{"formula": "MoSiGe", "sg": "P3_212, No. 153", "xc": "r2SCAN meta-GGA", "median ħω of optical transitions [eV]": 2.662, "energy relative to the composition-weighted average of MoSi2 and MoGe2 in their P6222 forms [meV/atom]": 32.34}
{"formula": "Ba4SnS5", "sg": "I4/m", "xc": "TASK", "median ħω of optical transitions [eV]": 6.278}
{"formula": "Ga6N5P", "sg": "R3", "xc": "r2SCAN meta-GGA", "median ħω of optical transitions [eV]": 6.878}
{"formula": "Al6N5P", "sg": "R3, No. 146", "xc": "LAK", "median ħω of optical transitions [eV]": 8.350}
{"formula": "NaCl-type MgSe", "xc": "DFT (PBEsol)", "median ħω of optical transitions [eV]": 5.418}
{"formula": "CdSe", "sg": "P42/mnm", "xc": "DFT (PBEsol)", "median ħω of optical transitions [eV]": 4.301}
{"formula": "Mg2Al3GaGe2N8", "sg": "Cm, No. 8", "xc": "HSE06 hybrid DFT", "median ħω of optical transitions [eV]": 9.342}
{"formula": "Mg4Ag2InGaS8", "sg": "Amm2, No. 38", "xc": "r2SCAN meta-GGA", "median ħω of optical transitions [eV]": 6.909, "energy relative to the composition-weighted average of Mg2AgInS4 and Mg2AgGaS4 in their I-42m forms [meV/atom]": 3.526}